DFT results

With r2SCAN+rVV10, we obtain for AlPtNb6 (Pm-3) (remark: doubtful: it includes the strain energy of another functional's geometry) a formation energy from the elements of -0.3 eV atom⁻¹. With HSE06, we obtain for the Ni3PtCo(11-20) surface (R3m) (film 7.7 angstroms in thickness) an E_vac − EF of 4.4 eV. With rMS-RPBEl, we obtain for NiTi2 (Fd-3m) a density of states within about 0.4 eV of the Fermi energy of 1.275 states/eV per atom. Calculations on the (110) surface of PdAgZn2 (Fm-3m) (6.5 Å film) with PBEsol yield a γ_surf of 1.2 J m⁻². With r2SCAN+D3(BJ)-ATM, we obtain for Mg incorporated on the Zn sublattice (MgZn) in LiNbO3-type SnZnO3 (R3c) (site fraction 1/8) a substitution energy of -2.9 eV. With optPBE-vdW, we obtain for Mo3Nb (Immm) a density of states within about 0.4 eV of the Fermi energy of 0.554 states/eV per atom. Calculations on a neutral Te vacancy in BaTe (Pm-3m) (32-atom cell, Ba-rich) with WC (remark: doubtful: it includes the strain energy of another functional's geometry) yield a formation energy E_f of -0.1 eV. With MS-B86bl, we obtain for MnCO3 (P2/c) (remark: not the ground state) a largest single-site spin moment (m_max) of 4.592 Bohr magnetons. In experiments on MnCO3 (calcite, R-3c), the ordered moment is 5 μB (for Mn). With PET-OMAD-S (machine-learned potential), we obtain for Ti8InPbSn2 (Imm2) a vt (polycrystal) of 2.583 km/s and an elastic-constant Debye temperature TD of 328.1 K. With HISS, we obtain for Sc3YCNS2 (C2/m) an average volume per atom of 16 Å3/atom. With N12-SX, we obtain for the Hg3SSe2(100) surface (Cmc2_1) (film 19.2 angstroms in thickness) a CBM depth below vacuum of 4.9 eV. With HSE06, we obtain for PtS (P4_2/m) a calculated maximum gap around the Fermi energy of 1.298 eV and a calculated energy separation between the highest filled and lowest empty states of 1.298 eV. Measurements on PtS (tetragonal, B17, P42/mmc) find a band gap of 0.64 eV (polycrystal, thermal gap, p-type).